Calculated properties

We ran r²SCAN on Zn₃S₄ (C2/c) and found that its E_form is -0.74 eV per atom.